First-principles data

| formula | case | method | remark | result |
|---|---|---|---|---|
| a-SiO2 (4.1 OH/nm²) | reaction [C2H3O2]* + HfCp(OMe)3 → OMe* + [C2H3O2]Hf(C5H5)(OMe)2 (HfCp(OMe)3 = (cyclopentadienyl)trimethoxohafnium) at a full inhibitor layer of acetic acid (bound by AcOH + OH* → C2H3O2* + H2O; 3.4 per nm²), at a gas pressure of 10 Pa, in a 1.45 nm² simulation cell | transition-state theory on rev-vdW-DF2//r²SCAN+rVV10 | not checked against measurements; one patch of a glass that a learned potential made; the slab has a lower form; with estimated vibrations | log10[k(250 °C)/s⁻¹] for the adsorbed precursor state reacting 5.8 |
| a-Si3N4 with an areal density of 4.3 per nm² for NH2 and 4.3 per nm² for NH | reaction [C4H11N]* + MoCl5 → [C4H11N]·MoCl5 at a full inhibitor layer of butylamine (bound by BuNH2 → C4H11N*; 1.7 per nm²), less one molecule per cell,, at a gas pressure of 10 Pa, in a 1.16 nm² simulation cell | transition-state theory on optB88-vdW//r²SCAN+rVV10 | not checked against measurements; its edge-sharing tetrahedra may be unusually reactive; one patch of a glass that a learned potential made; the slab has a lower form; with estimated vibrations | log10[k(400 °C)/s⁻¹] for the adsorbed precursor state reacting -2.7 |